Calculated properties

barium fluorosilicate (BaSiF6) (R-3m, No. 166), (11-20) facet, 7.2 Å thin film; DFT (LDA); electron affinity (EA): 1.58 eV
wurtzite MgS (P63mc), (11-20) surface, 18.1 Å film; DFT (LDA); electron affinity (EA): 3.56 eV
Ag2Cl3Na (I4/mmm, No. 139), (100) facet, 7.8 Å thin film; hybrid DFT (HSE06); electron affinity (EA): 3.22 eV
Li2Se2Sr (P-3m1, No. 164), (11-20) facet, 6.4 Å thin film; hybrid DFT (HSE06); electron affinity (EA): 2.04 eV
beryllium diphosphide (BeP2) (P4_12_12, No. 92), (001) facet, 4.2 Å thin film; DFT (r2SCAN); electron affinity (EA): 4.01 eV
Hg5SeTe4 (Cm, No. 8), (010) facet, 6.8 Å thin film; DFT-PBEsol; electron affinity (EA): 4.24 eV
Al3In2N5 (C2, No. 5), (100) facet, 3.6 Å thin film; DFT-PBEsol; electron affinity (EA): 4.33 eV
HfSn4S9Se (Cm), sheet, 1 layer; SG4; electron affinity (EA): 5.50 eV
Ga2Ge2O7 (C2/m), (010) surface, 4.3 Å film; hybrid DFT (HSE06); electron affinity (EA): 3.89 eV
La3AgO6 (P2/m), (110) surface, 6.4 Å film; hybrid DFT (HSE06); electron affinity (EA): 3.49 eV
AlSiTe (R-3m), sheet, 1 layer; r2SCAN+SOC; electron affinity (EA): 3.31 eV
scheelite-type yttrium orthovanadate, (101) facet, 13.7 Å thin film; DFT-PBEsol; electron affinity (EA): 3.01 eV
O6Ru2Sr (P-31m, No. 162), (11-20) facet, 5.2 Å thin film; hybrid DFT (HSE06); electron affinity (EA): 4.97 eV
CdPb3SSe3 (Cm, No. 8), (010) facet, 4.2 Å thin film; DFT (LDA); electron affinity (EA): 3.33 eV
Li2PtF6 (P42/mnm), (100) surface, 7.0 Å film; mTASK; electron affinity (EA): 7.80 eV
MoSeTe3W, neutral Te vacancy (V_Te) (site 1 of 3) in a sheet, 36 atoms per supercell; DFT-PBEsol (remark: doubtful); electron affinity (EA): 4.15 eV
F6FrNb (R-3, No. 148), (11-20) facet, 8.1 Å thin film; DFT (r2SCAN); electron affinity (EA): 3.83 eV
FeLiO6Pb2 (C2/c, No. 15), (010) facet, 7.9 Å thin film; hybrid DFT (HSE06) (remark: not the ground state; doubtful); electron affinity (EA): 5.19 eV
Ba2Ta2O7 (C2/m), (110) surface, 18.6 Å film; revTPSS; electron affinity (EA): 1.76 eV
BeCN2 (I-42d, No. 122), (110) facet, 5.4 Å thin film; DFT (LDA); electron affinity (EA): 1.79 eV
LaYCrN4 (P21/m), (100) surface, 10.5 Å film; DFT-PBEsol; electron affinity (EA): 4.07 eV
S3SeZr2 (Pmn2_1, No. 31), nanosheet, layer number N = 1; HSE06+D3; electron affinity (EA): 5.10 eV
Br2Cl3Tl5 (C2/m, No. 12), (010) facet, 6.6 Å thin film; DFT (LDA); electron affinity (EA): 2.98 eV
germanium diarsenide (GeAs2) (Pbam, No. 55), nanosheet, N = 2 layers; HSEsol; electron affinity (EA): 3.94 eV